Calculated properties

Within PET-MAD-S 1.6 (machine-learned potential), a substitutional In impurity at the Mg site (In_Mg) in B2 MgAg (Pm3̄m, #221) (1 in 16) is found to have a substitution energy of 0.2 eV.
A substitutional Si impurity at the Ga site (Si_Ga) (next to 1 As and 3 P) in Ga₃PAsSb (P3m1, #156) (1 in 12) was studied in DFT-PBE (remark: doubtful), where its substitution energy equals 1.2 eV.
Within DFT-r2SCAN, Ge substituting for N (site 1 of 2) in β-Si3N4 (P63/m) (1 in 16) (remark: doubtful: it includes the strain energy of another functional's geometry) is found to have a substitution energy of 7.7 eV.
A substitutional I impurity at the S site (I_S) in Hg₄STe₃ (I4̄2m, #121) (1 in 4) was studied in PET-OMAD-S (machine-learned potential), where its substitution energy equals -0.4 eV.